A neutral Zn vacancy (site 2 of 6) in Zn6SeTe5 (space group Pm, no. 6) (24 atoms per supercell, pure elements as reference) was studied in PBEsol, where its formation energy E_f equals 2.26 eV.

Cr21VNb2 (space group C2/m, no. 12) was studied in PBEsol, where its polycrystalline longitudinal sound velocity equals 7.309 km s⁻¹, its transverse sound velocity vt of the polycrystalline aggregate equals 3.851 km s⁻¹ and its θD^el equals 563.9 K.

A neutral Zr vacancy (3-fold site) in Zr3C2Sn MAX phase (36 atoms per supercell, pure elements as reference) was studied in LDA (remark: doubtful: it includes the strain energy of another functional's geometry), where its formation energy E_f equals 5.52 eV.

Se substituting for S (site 3 of 4) in TaNb2ReS8 (space group Imm2) (1 in 16) was studied in rVV10 (remark: doubtful: the cells may differ in a second way, such as a distortion that only some of them made, so their differences needn't come from the stated change), where its density of states N(E) averaged over approximately EF ± 0.4 eV equals 0.394 states/eV per atom.

A neutral La-on-Mg antisite defect in PdLaMg (space group P-62m, no. 189) (27 atoms per supercell, pure elements as reference) was studied in r²SCAN, where its formation energy E_f equals 0.63 eV.

Within HSE06+D3(BJ), vanadium at the Nb position in MoNbTa2Se8 (space group P-6m2, no. 187) (1-in-4 replacement) (remark: doubtful: it includes the strain energy of another functional's geometry) is found to have an energy of substitution of -0.56 eV.

Within HSE06, SnGaZnSb3 (space group Imm2, no. 44) (remark: doubtful) is found to have a computed min. direct gap of 0.307 eV.

Within optB88-vdW, P at the As position in SnRh2BaAs (space group I4mm, no. 107) (1-in-5 replacement) is found to have a density of states N(E) averaged over approximately EF ± 0.4 eV of 0.488 states/eV per atom.